Task: estimate the LDA result for Al8Ge (I4/mmm).
Answer: atomic volume 15.9 A^3/atom

Q: What does MACE-MPA-0 (machine-learned potential) give for Al2Rb2As2O (C2/m, monoclinic)?
A: The atomic volume is 24.6 A^3/atom.

Task: estimate the r2SCAN result for BaPd2As2 (C2/m) (at 3 GPa).
Answer: atomic volume 20.5 A^3/atom

Q: What does HISS+SOC give for HgAsP (R3m, rhombohedral) (remark: doubtful: it relaxed to a cell whose proportions differ from the given one's by over 8%)?
A: The atomic volume is 25.9 A^3/atom.

Q: What does MACE-MPA-0 (machine-learned potential) give for Y3Te2S2 (C2/m, monoclinic)?
A: The atomic volume is 30.2 A^3/atom.

Q: What does PBEsol give for HfMgN2 (P3m1, trigonal) (under biaxial strain of -1% in the (11-20) plane)?
A: The atomic volume is 12.2 A^3/atom.

Task: estimate the r2SCAN result for Au12InSn2 (I4/m).
Answer: atomic volume 18.5 A^3/atom

Task: estimate the r2SCAN+rVV10 result for Ni3Mg2Ba (P4/mmm, tetragonal).
Answer: atomic volume 17.2 A^3/atom